{"compound": "TiN(111), with a full layer of O in the places of the next N, and H on one O in three", "system": "intact adsorbed HfI4, coverage 1.08 per nm²", "method": "r²SCAN on r²SCAN+rVV10 geometries", "remark": "an idealized termination", "Φ_(surface+adsorbate) [eV]": 5.47}
{"compound": "the gas-phase dissociative electron attachment e⁻ + guan → (CH3)2NC(N)NCH(CH3)2⁻ + iPr", "system": "parent molecule: the neutral radical of the N,N'-diisopropyl-2-dimethylamidoguanidinato ligand", "method": "r²SCAN-D4//ωB97X-D3(BJ)", "remark": "not checked against measurements", "0 K thermochemical limit for the reaction [eV]": 0.93}
{"compound": "bare (110) face of tungsten", "system": "tetrakis(ethylmethylamido)hafnium adsorbed on a full inhibitor layer of 3-hexyne (bound by hexyne → C6H9* + ½ H2; 3.4 per nm²), less one molecule per cell,, 1.48 nm² surface unit cell, gas-phase pressure of 10 Pa", "method": "transition-state theory on optB88-vdW//r²SCAN+rVV10", "remark": "not checked against measurements; with estimated vibrations", "log10(equilibrium coverage) of the molecularly adsorbed species at 250 °C, as a fraction of sites and with reactions neglected": -5.6}
{"compound": "Al-terminated θ-CuAl2(001) with a flat, clean surface", "system": "in-plane cell area 144 Å²", "method": "r²SCAN", "relative change of the spacing between the first and second atomic layers on relaxation [%]": -19.9}